Relaxed structures from a DFT study of a neutral Si atom on In's site in clean InAs(001)-β2(2×4)

They can include metastable forms and reference structures, such as a clean host or a free molecule. Learned potentials proposed many of the starting structures, and made any amorphous part.

A slab (As88H24In75Si), relaxed in r2SCAN+rVV10 with the first 56 atoms held:
188
Lattice="17.2042 0 0 0 17.2042 0 0 0 30" pbc="T T F"
H 0.987 0 6
H 3.314 0 6
H 7.615 0 6
H 9.589 0 6
H 11.916 0 6
H 16.217 0 6
H 3.314 4.301 6
H 5.288 4.301 6
H 7.615 4.301 6
H 11.916 4.301 6
H 13.89 4.301 6
H 16.217 4.301 6
H 0.987 8.602 6
H 3.314 8.602 6
H 7.615 8.602 6
H 9.589 8.602 6
H 11.916 8.602 6
H 16.217 8.602 6
H 3.314 12.903 6
H 5.288 12.903 6
H 7.615 12.903 6
H 11.916 12.903 6
H 13.89 12.903 6
H 16.217 12.903 6
As 2.15 0 6.994
As 6.452 0 6.994
As 10.753 0 6.994
As 15.054 0 6.994
As 2.15 4.301 6.994
As 6.452 4.301 6.994
As 10.753 4.301 6.994
As 15.054 4.301 6.994
As 2.15 8.602 6.994
As 6.452 8.602 6.994
As 10.753 8.602 6.994
As 15.054 8.602 6.994
As 2.15 12.903 6.994
As 6.452 12.903 6.994
As 10.753 12.903 6.994
As 15.054 12.903 6.994
In 2.15 2.15 8.514
In 6.452 2.15 8.514
In 10.753 2.15 8.514
In 15.054 2.15 8.514
In 2.15 6.452 8.514
In 6.452 6.452 8.514
In 10.753 6.452 8.514
In 15.054 6.452 8.514
In 2.15 10.753 8.514
In 6.452 10.753 8.514
In 10.753 10.753 8.514
In 15.054 10.753 8.514
In 2.15 15.054 8.514
In 6.452 15.054 8.514
In 10.753 15.054 8.514
In 15.054 15.054 8.514
As 4.317 2.101 10.044
As 12.924 2.094 10.04
As 0.022 2.174 10.038
As 8.632 2.182 10.048
As 0.022 6.424 10.027
As 4.325 6.499 10.022
As 8.635 6.451 10.047
As 12.912 6.532 10.046
As 4.318 10.702 10.046
As 12.924 10.695 10.036
As 0.021 10.775 10.041
As 8.632 10.784 10.042
As 0.022 15.03 10.027
As 8.635 14.999 10.045
As 4.326 15.109 10.022
As 12.913 15.085 10.049
In 4.351 4.314 11.492
In 12.973 4.314 11.473
In 0.067 8.592 11.543
In 4.344 12.92 11.483
In 12.969 12.875 11.505
In 0.062 17.199 11.544
In 8.678 17.185 11.53
In 0.125 4.305 11.568
In 8.74 4.324 11.579
In 4.412 8.583 11.616
In 8.679 8.626 11.564
In 0.127 12.91 11.563
In 8.742 12.884 11.608
In 4.416 17.193 11.621
In 13.038 17.192 11.629
In 13.037 8.626 11.657
As 6.523 4.293 12.994
As 15.126 4.322 12.996
As 6.516 12.911 12.995
As 15.127 12.948 13.003
As 6.57 0.002 13.116
As 2.251 4.346 13.077
As 10.89 4.378 13.071
As 2.223 8.551 13.093
As 6.562 8.581 13.122
As 2.251 12.957 13.077
As 10.83 17.131 13.084
As 2.221 17.163 13.087
As 15.173 17.184 13.147
As 15.178 8.557 13.155
As 10.831 8.743 13.209
As 10.883 12.766 13.189
In 2.279 2.165 14.52
In 10.807 2.168 14.508
In 2.294 10.769 14.508
In 6.593 10.792 14.535
Si 10.838 10.773 14.525
In 15.108 10.811 14.509
In 6.537 2.193 14.578
In 15.147 2.213 14.557
In 6.53 6.384 14.576
In 6.523 15.015 14.568
In 2.151 6.426 14.698
In 15.152 6.364 14.653
In 10.929 6.462 14.711
In 2.147 15.045 14.694
In 10.925 15.005 14.704
In 15.15 15.005 14.652
As 8.883 10.818 15.936
As 12.783 10.806 15.878
As 0.141 2.222 15.999
As 12.943 2.205 15.992
As 0.118 10.824 15.959
As 4.391 2.22 16.084
As 8.696 2.23 16.07
As 8.692 6.348 16.086
As 4.384 6.37 16.103
As 4.44 10.823 16.061
As 4.38 14.984 16.095
As 8.687 14.974 16.077
As 0.015 6.396 16.296
As 13.069 6.39 16.278
As 0.013 15.024 16.292
As 13.065 15.04 16.275
In 8.734 0.005 17.448
In 8.782 8.598 17.406
In 4.354 0.004 17.472
In 4.362 8.608 17.455
In 13.209 8.735 17.505
In 16.997 8.752 17.529
In 13.287 0.16 17.59
In 17.005 0.157 17.576
In 4.451 4.289 17.745
In 13.092 12.774 17.692
In 17.105 12.761 17.734
In 4.452 12.895 17.722
In 8.694 12.89 17.694
In 13.175 4.141 17.772
In 17.123 4.15 17.784
In 8.647 4.281 17.751
As 6.587 8.652 18.818
As 2.116 0.015 18.92
As 6.554 0.014 18.869
As 10.962 0.01 18.906
As 2.109 8.626 18.89
As 10.959 8.602 18.919
As 15.078 9.484 19.204
As 2.235 12.886 19.249
As 15.15 0.877 19.326
As 2.249 4.282 19.286
As 10.852 4.276 19.284
As 15.071 11.972 19.268
As 10.846 12.889 19.282
As 15.146 3.368 19.39
As 6.551 4.288 19.411
As 6.578 12.879 19.353
In 2.922 1.984 20.427
In 10.186 1.98 20.429
In 2.902 6.617 20.359
In 10.195 6.587 20.395
In 2.918 10.599 20.387
In 10.184 10.589 20.416
In 2.895 15.198 20.372
In 10.195 15.215 20.389
In 6.58 6.728 20.636
In 6.558 1.882 20.723
In 6.571 10.503 20.691
In 6.569 15.292 20.66
As 4.486 1.192 22.329
As 8.627 1.214 22.342
As 4.503 7.366 22.25
As 8.626 7.352 22.303
As 4.493 9.842 22.291
As 8.629 9.828 22.328
As 4.486 15.918 22.282
As 8.626 15.941 22.311

A slab (As88H24In75Si), relaxed in r2SCAN+rVV10 with the first 56 atoms held:
188
Lattice="17.2042 0 0 0 17.2042 0 0 0 30" pbc="T T F"
H 0.987 0 6
H 3.314 0 6
H 7.615 0 6
H 9.589 0 6
H 11.916 0 6
H 16.217 0 6
H 3.314 4.301 6
H 5.288 4.301 6
H 7.615 4.301 6
H 11.916 4.301 6
H 13.89 4.301 6
H 16.217 4.301 6
H 0.987 8.602 6
H 3.314 8.602 6
H 7.615 8.602 6
H 9.589 8.602 6
H 11.916 8.602 6
H 16.217 8.602 6
H 3.314 12.903 6
H 5.288 12.903 6
H 7.615 12.903 6
H 11.916 12.903 6
H 13.89 12.903 6
H 16.217 12.903 6
As 2.15 0 6.994
As 6.452 0 6.994
As 10.753 0 6.994
As 15.054 0 6.994
As 2.15 4.301 6.994
As 6.452 4.301 6.994
As 10.753 4.301 6.994
As 15.054 4.301 6.994
As 2.15 8.602 6.994
As 6.452 8.602 6.994
As 10.753 8.602 6.994
As 15.054 8.602 6.994
As 2.15 12.903 6.994
As 6.452 12.903 6.994
As 10.753 12.903 6.994
As 15.054 12.903 6.994
In 2.15 2.15 8.514
In 6.452 2.15 8.514
In 10.753 2.15 8.514
In 15.054 2.15 8.514
In 2.15 6.452 8.514
In 6.452 6.452 8.514
In 10.753 6.452 8.514
In 15.054 6.452 8.514
In 2.15 10.753 8.514
In 6.452 10.753 8.514
In 10.753 10.753 8.514
In 15.054 10.753 8.514
In 2.15 15.054 8.514
In 6.452 15.054 8.514
In 10.753 15.054 8.514
In 15.054 15.054 8.514
As 4.317 2.093 10.044
As 8.631 2.171 10.046
As 0.019 6.425 10.025
As 8.622 6.418 10.022
As 4.324 6.502 10.022
As 12.927 6.511 10.026
As 4.317 10.706 10.044
As 8.631 10.785 10.046
As 0.021 15.028 10.028
As 8.621 15.019 10.02
As 4.325 15.103 10.02
As 12.925 15.114 10.027
As 12.941 2.129 10.066
As 0.008 2.2 10.063
As 12.938 10.679 10.06
As 0.013 10.753 10.061
In 4.362 4.311 11.479
In 12.981 4.348 11.516
In 8.666 8.587 11.524
In 4.355 12.92 11.492
In 12.973 12.908 11.476
In 0.056 17.202 11.543
In 8.675 17.179 11.534
In 13.037 0.002 11.628
In 0.116 4.34 11.603
In 8.733 4.31 11.571
In 0.063 8.561 11.572
In 4.43 8.589 11.612
In 0.119 12.904 11.567
In 8.738 12.92 11.583
In 4.42 17.182 11.621
In 13.034 8.567 11.657
As 6.523 4.288 12.996
As 6.522 12.897 12.998
As 15.123 12.9 13.003
As 2.263 4.331 13.069
As 10.879 4.33 13.07
As 15.13 4.506 13.145
As 2.233 8.568 13.083
As 6.57 8.598 13.124
As 10.816 8.568 13.082
As 2.25 12.957 13.07
As 10.889 12.955 13.07
As 2.22 17.147 13.083
As 10.828 17.147 13.083
As 6.569 17.192 13.119
As 15.171 0.004 13.151
As 15.169 8.423 13.259
In 2.294 2.148 14.51
In 10.785 2.147 14.511
In 2.292 10.78 14.512
In 10.785 10.779 14.511
In 6.538 2.183 14.573
In 15.143 2.243 14.578
In 2.125 6.431 14.646
In 6.539 6.393 14.565
In 10.956 6.433 14.646
Si 15.144 6.416 14.63
In 6.537 10.797 14.578
In 15.137 10.786 14.578
In 6.539 14.997 14.573
In 15.14 14.987 14.641
In 2.148 15.034 14.701
In 10.931 15.033 14.7
As 0.151 2.2 15.981
As 12.931 2.183 15.981
As 0.148 10.837 15.982
As 12.927 10.82 15.986
As 4.394 2.209 16.083
As 8.685 2.222 16.081
As 4.355 6.366 16.072
As 8.726 6.355 16.07
As 13.24 6.425 16.12
As 17.046 6.413 16.122
As 4.391 10.821 16.087
As 8.685 10.833 16.085
As 4.385 14.971 16.093
As 8.694 14.959 16.091
As 0.003 15.01 16.288
As 13.075 15.018 16.29
In 4.35 8.588 17.45
In 8.733 8.588 17.434
In 13.316 8.753 17.532
In 16.973 8.757 17.516
In 4.355 17.193 17.468
In 8.726 17.194 17.452
In 13.288 0.14 17.585
In 16.999 0.143 17.571
In 13.208 4.152 17.698
In 17.081 4.153 17.714
In 4.444 4.293 17.725
In 8.645 4.294 17.735
In 4.45 12.898 17.743
In 13.175 12.763 17.758
In 17.114 12.765 17.77
In 8.637 12.898 17.753
As 2.083 8.562 18.86
As 6.545 8.588 18.851
As 10.992 8.555 18.856
As 2.11 17.197 18.905
As 6.545 17.201 18.875
As 10.964 17.191 18.899
As 2.212 4.293 19.225
As 10.88 4.29 19.228
As 15.148 0.896 19.313
As 15.149 9.468 19.298
As 2.235 12.884 19.268
As 10.854 12.881 19.271
As 15.14 3.386 19.359
As 6.541 4.288 19.392
As 15.141 11.958 19.369
As 6.541 12.893 19.417
In 2.886 1.992 20.382
In 10.203 1.988 20.383
In 2.883 6.584 20.364
In 10.196 6.58 20.364
In 2.873 10.558 20.36
In 10.215 10.553 20.361
In 2.892 15.199 20.393
In 10.186 15.196 20.39
In 6.544 1.889 20.701
In 6.543 6.692 20.676
In 6.545 10.475 20.687
In 6.543 15.308 20.703
As 4.457 1.243 22.302
As 8.63 1.243 22.303
As 4.454 7.338 22.275
As 8.631 7.338 22.28
As 4.447 9.814 22.272
As 8.64 9.814 22.275
As 4.458 15.969 22.305
As 8.627 15.97 22.309

A slab (As88H24In75Si), relaxed in r2SCAN+rVV10 with the first 56 atoms held:
188
Lattice="17.2042 0 0 0 17.2042 0 0 0 30" pbc="T T F"
H 0.987 0 6
H 3.314 0 6
H 7.615 0 6
H 9.589 0 6
H 11.916 0 6
H 16.217 0 6
H 3.314 4.301 6
H 5.288 4.301 6
H 7.615 4.301 6
H 11.916 4.301 6
H 13.89 4.301 6
H 16.217 4.301 6
H 0.987 8.602 6
H 3.314 8.602 6
H 7.615 8.602 6
H 9.589 8.602 6
H 11.916 8.602 6
H 16.217 8.602 6
H 3.314 12.903 6
H 5.288 12.903 6
H 7.615 12.903 6
H 11.916 12.903 6
H 13.89 12.903 6
H 16.217 12.903 6
As 2.15 0 6.994
As 6.452 0 6.994
As 10.753 0 6.994
As 15.054 0 6.994
As 2.15 4.301 6.994
As 6.452 4.301 6.994
As 10.753 4.301 6.994
As 15.054 4.301 6.994
As 2.15 8.602 6.994
As 6.452 8.602 6.994
As 10.753 8.602 6.994
As 15.054 8.602 6.994
As 2.15 12.903 6.994
As 6.452 12.903 6.994
As 10.753 12.903 6.994
As 15.054 12.903 6.994
In 2.15 2.15 8.514
In 6.452 2.15 8.514
In 10.753 2.15 8.514
In 15.054 2.15 8.514
In 2.15 6.452 8.514
In 6.452 6.452 8.514
In 10.753 6.452 8.514
In 15.054 6.452 8.514
In 2.15 10.753 8.514
In 6.452 10.753 8.514
In 10.753 10.753 8.514
In 15.054 10.753 8.514
In 2.15 15.054 8.514
In 6.452 15.054 8.514
In 10.753 15.054 8.514
In 15.054 15.054 8.514
As 4.317 2.102 10.045
As 12.928 2.093 10.042
As 0.02 2.175 10.043
As 8.632 2.18 10.046
As 0.014 6.447 10.044
As 8.622 6.419 10.024
As 4.324 6.502 10.023
As 12.934 6.524 10.043
As 4.316 10.703 10.047
As 12.926 10.694 10.035
As 0.022 10.777 10.035
As 8.633 10.78 10.049
As 0.01 15.005 10.046
As 8.623 15.024 10.024
As 4.324 15.107 10.023
As 12.937 15.081 10.049
In 4.353 4.316 11.491
In 12.973 4.311 11.477
In 8.67 8.584 11.532
In 4.358 12.919 11.487
In 12.974 12.874 11.505
In 0.056 17.191 11.544
In 8.676 17.19 11.534
In 0.119 4.313 11.568
In 8.74 4.315 11.583
In 0.067 8.624 11.564
In 4.426 8.586 11.619
In 13.028 8.621 11.649
In 0.121 12.879 11.592
In 8.737 12.918 11.578
In 4.419 17.192 11.621
In 13.037 17.189 11.63
As 6.522 4.297 12.996
As 15.123 4.366 13.006
As 6.523 12.907 12.998
As 6.569 0.003 13.118
As 2.249 4.343 13.072
As 10.89 4.342 13.072
As 2.226 8.54 13.092
As 10.823 8.539 13.092
As 6.569 8.598 13.127
As 15.129 12.754 13.115
As 2.255 12.963 13.078
As 10.885 12.962 13.078
As 2.219 17.162 13.085
As 10.829 17.161 13.085
As 15.168 8.731 13.234
As 15.171 17.142 13.152
In 2.28 2.164 14.519
In 10.798 2.164 14.519
In 15.14 2.212 14.54
In 2.221 10.766 14.482
In 10.858 10.765 14.482
Si 15.143 10.788 14.502
In 6.538 2.197 14.577
In 6.538 6.395 14.572
In 6.538 10.802 14.573
In 6.538 15.013 14.568
In 2.156 6.416 14.701
In 10.923 6.416 14.7
In 15.139 6.419 14.678
In 15.142 14.95 14.674
In 2.157 15.05 14.697
In 10.922 15.05 14.697
As 13.149 10.794 15.838
As 17.136 10.809 15.839
As 0.133 2.217 15.984
As 12.945 2.2 15.986
As 4.391 2.223 16.082
As 8.687 2.235 16.08
As 4.388 6.372 16.098
As 8.691 6.36 16.095
As 4.348 10.829 16.057
As 8.73 10.84 16.055
As 4.389 14.985 16.093
As 8.691 14.973 16.091
As 0.016 6.398 16.294
As 13.061 6.406 16.298
As 0.017 15.018 16.291
As 13.063 15.026 16.291
In 4.352 8.612 17.447
In 8.726 8.611 17.429
In 4.355 0.006 17.469
In 8.724 0.006 17.452
In 13.319 8.747 17.541
In 16.966 8.748 17.528
In 13.288 0.157 17.587
In 16.999 0.16 17.573
In 4.452 4.292 17.743
In 13.215 12.751 17.705
In 17.074 12.753 17.718
In 4.443 12.898 17.724
In 8.643 12.897 17.734
In 13.174 4.138 17.762
In 17.113 4.141 17.774
In 8.637 4.292 17.753
As 2.111 0.026 18.905
As 6.544 0.006 18.876
As 10.962 0.022 18.898
As 6.543 8.62 18.852
As 2.09 8.658 18.861
As 10.981 8.654 18.853
As 2.214 12.885 19.224
As 10.878 12.882 19.226
As 15.148 0.877 19.326
As 2.237 4.288 19.267
As 10.854 4.286 19.272
As 15.147 9.478 19.307
As 15.141 3.367 19.386
As 6.541 4.286 19.418
As 15.142 11.959 19.362
As 6.54 12.892 19.391
In 2.863 6.633 20.332
In 10.215 6.631 20.33
In 2.908 1.995 20.419
In 10.179 1.99 20.421
In 2.902 10.611 20.386
In 10.184 10.608 20.385
In 2.875 15.204 20.357
In 10.204 15.2 20.351
In 6.545 1.878 20.723
In 6.543 6.712 20.668
In 6.545 10.496 20.695
In 6.542 15.297 20.683
As 4.465 1.205 22.327
As 8.622 1.198 22.33
As 4.442 7.36 22.252
As 8.643 7.361 22.256
As 4.46 9.836 22.295
As 8.628 9.838 22.297
As 4.451 15.932 22.284
As 8.634 15.925 22.285
